Task: estimate the r²SCAN-D4/SMD//B3LYP-D4 result for Si–C bond cleavage in the low-k organosilicate cluster model Si(OSiH$_3$)(OH)$_2$–CH$_3$ by F⁻ with NH$_4$⁺ in aqueous solution (3 additional explicit water molecules, 1 M preassociated etchant, associative pathway) (remark: this method missed its lab check; the change with temperature is unreliable).
Answer: common logarithm of the transition-state theory (TST) rate per bond per second with 1 molar pre-associated etchant at 80 °C -11.1

Q: What does r²SCAN+rVV10 + harmonic transition-state theory on rescaled r²SCAN geometries and vibrations give for C$_{\mathrm{i}}$ diffusion in orthorhombic titanium disilicide (TiSi$_2$) (Cmcm) (slowest direction, parallel to [010]) (remark: not checked against measurements; most of the impurity would be trapped at vacancies, so a measured diffusivity would be lower)?
A: The log10 of the diffusion coefficient in m²/s at 100 °C is -31.8, the log10 of the diffusion coefficient in m²/s at 400 °C is -20.1, the log10 of the diffusion coefficient in m²/s at 800 °C is -14.7, the effective activation energy of diffusivity, −k$_B$ d(ln D)/d(1/T), at 400 °C is 1.95 eV and the common logarithm of the diffusion frequency factor D₀ in m²/s at 400 °C is -5.5.

Task: estimate the hybrid DFT (HSE06) result for Al on Hf's site next to a vacancy of O in monoclinic HfO2 (P21/c) (on the O site with 4 Hf neighbours at a mean 2.20 Å, net spin 0 μB at charge -1 and 1 μB at charge -2) (remark: the pair isn't bound at some charges).
Answer: charge-state transition level (−1/−2) referenced to the VBM 5.61 eV and charge-state transition level (−1/−2) under the CBM 0.11 eV

Q: What does r²SCAN with HSE06 band edges give for substitutional B on the Mg site in cubic ordered Mg$_{0.25}$Zn$_{0.75}$Se (P-43m) (ordered structure, atoms exchanged with the bulk elements) (remark: not checked against measurements)?
A: The formation energy ΔE$_f$ with the Fermi level at the center of the bandgap is 3.63 eV and the equilibrium charge state for a mid-gap Fermi level is 1 e.

Task: estimate the r²SCAN with a full core hole result for an O atom (neighbours Ga at 1.92 Å (which has 5 O), In at 2.11 Å (5 O), In at 2.23 Å (6 O), In at 2.40 Å (4 O); 2.73 Å from the defect) at an O vacancy (charge 0; the missing O was bonded to 2 In and 1 Ga; nearest metals Ga at 1.6 Å, In at 2.0 Å, In at 2.3 Å, In at 3.6 Å and In at 3.7 Å) in amorphous In-Ga oxide (In:Ga = 1:1) (1 eV broadening, energy scale calibrated to ZnO's measured peak) (remark: not checked against measurements; a learned potential made the glass).
Answer: X-ray absorption cross-section σ at O K-edge peak 1 of 2 1.04 Mb and O K-edge XAS peak cross-section (peak 2 of 2) 0.67 Mb

Q: What does DFT (r2SCAN) give for an O vacancy with added N near the Al$_2$O$_3$/Ga-terminated GaAs(001) interface (0.1 Å into the amorphous Al2O3 from interface 1, the upper cation-terminated (001) face of GaAs against Al2O3) (remark: one site in one model; not checked against measurements)?
A: The binding energy E$_b$ referenced to an isolated N atom, positive for a bound state, with the defect charge unchanged at -1 is 7.05 eV.

Task: estimate the DFT (r2SCAN) result for Sn on Ga's site with added F near the interface of amorphous HfO2 on amorphous InGaZnO4 (1.1 Å into the amorphous InGaZnO4 from interface 1) (remark: one site in one model; a lower state of another sort isn't counted; includes a wider rearrangement of the stack; not checked against measurements).
Answer: binding energy (positive if bound) relative to interstitial F 5.0 Å into the amorphous InGaZnO$_4$, Fermi level at mid-gap of amorphous InGaZnO$_4$ 0.30 eV and binding energy versus interstitial F 5.0 Å into amorphous InGaZnO$_4$, positive if bound, n-type limit with E$_F$ at the a-InGaZnO$_4$ CBM 0.28 eV

Q: What does DFT (r2SCAN) give for substitutional Mg on the Si site in zincblende silicon carbide (total spin moment of 1 μB in the -1 charge state and 0 μB in the -2 charge state) (remark: from an extrapolated curve; such barriers missed their lab check, and real ones can be far lower)?
A: The Marcus-theory energy barrier to electron capture, initial charge -1 is 0.13 eV, the ΔE$_b$ for hole capture, q = -2 (classical, from potential energy curves along the configuration coordinate) is 0.33 eV and the Marcus activation energy for hole capture by the defect in charge state -2 is 0.28 eV.